Compound  System  Theory  Remark  Quadrupole coupling C_Q of ⁷¹Ga [MHz]  Field-gradient asymmetry η
InGaZnO4 (amorphous, quench rate = 3 K/ps)  Ga atom (bonded to 4 O; 3.86 Å from the defect) at an O vacancy holding one H (charge -1; as H on metal; the missing O was bonded to 1 In, 1 Ga and 2 Zn; nearest metals Ga at 1.2 Å, Ga at 1.7 Å, Ga at 2.8 Å, Zn at 3.0 Å and In at 3.3 Å)  r2SCAN meta-GGA  such values missed their lab check; a learned potential made the glass; it may ionize in a larger cell; metals trap two of the electrons, and in HSE06 such forms are almost never as stable as charge +1; the sign means little, as η is near 1  -10.9  0.93